Calculated properties

When the (10-11) surface of AuAg2 (P-3m1) (7.2 Å film) is calculated with PET-OMat-S (machine-learned potential), the γ_surf is 0.70 J/m².

We ran PBE on the (100) face of Mg5ZnO6 (#12) (slab thickness = 19.0 Å) (remark: doubtful: it includes the strain energy of another functional's geometry) and found that its γ_surf is 0.80 J/m².

When Co (β (HCP), P63/mmc) is measured, the mean surface energy is 2.1 J/m². When the (0001) face of α-cobalt (slab thickness = 6.0 Å) is calculated with PBE, the γ_surf is 2.16 J/m².

When the (11-20) face of LuScPt2Bi2 (#160) (slab thickness = 7.0 Å) is calculated with PET-OMAD-S (machine-learned potential), the γ_surf is 1.10 J/m².

We ran r2SCAN on the (11-20) surface of PtSTe (P3m1) (3.8 Å film) (remark: doubtful: it includes the strain energy of another functional's geometry) and found that its γ_surf is 0.43 J/m².

When the (11-20) face of MoRu (#187) (slab thickness = 6.8 Å) is calculated with r2SCAN+SOC (remark: doubtful: it includes the strain energy of another functional's geometry), the γ_surf is 2.82 J/m².

We ran PBE+D3(BJ) on the (11-20) face of In2GaAl2As5 (#160) (slab thickness = 4.1 Å) (remark: doubtful: it includes the strain energy of another functional's geometry) and found that its γ_surf is 0.67 J/m².

We ran r2SCAN on the (110) face of Hf6C5 (#12) (slab thickness = 9.4 Å) (remark: doubtful: it includes the strain energy of another functional's geometry) and found that its γ_surf is 2.92 J/m².

When the (100) face of InGaS2 (#31) (slab thickness = 3.8 Å) is calculated with PBEsol, the γ_surf is 0.23 J/m².

When the (001) face of rock-salt germanium carbide (#225) (slab thickness = 19.5 Å) is calculated with PET-OMat-S (machine-learned potential), the γ_surf is 0.70 J/m².

When the (100) face of ThNi (#62) (slab thickness = 6.9 Å) is calculated with PET-OMat-S (machine-learned potential), the γ_surf is 1.39 J/m².

When the (0001) face of hexagonal gadolinium chloride (slab thickness = 6.1 Å) is calculated with PBEsol, the γ_surf is 0.44 J/m².

When the (110) surface of MgLuYAl (F-43m) (10.2 Å film) is calculated with PET-OMat-S (machine-learned potential), the γ_surf is 1.00 J/m².

When the (001) surface of MnWO4 (P2/c) (10.0 Å film) is calculated with PBE (remark: doubtful: it includes the strain energy of another functional's geometry), the γ_surf is 0.94 J/m².

When the (110) face of Sc3Al2N5 (#139) (slab thickness = 6.5 Å) is calculated with SevenNet-0 (machine-learned potential), the γ_surf is 0.91 J/m².

We ran r2SCAN on the (001) surface of Ba2IrO4 (I4/mmm) (6.5 Å film) and found that its γ_surf is 0.49 J/m².